Computed values

At the r2SCAN + T-matrix and Boltzmann transport level, In on Ga's site in alpha-Ga2O3 (R-3c) (neutral, averaged over directions) (remark: this method missed its lab check) shows a defect density required to reduce the lattice thermal conductivity by 10% at 300 K of 2.2e+20 cm⁻³.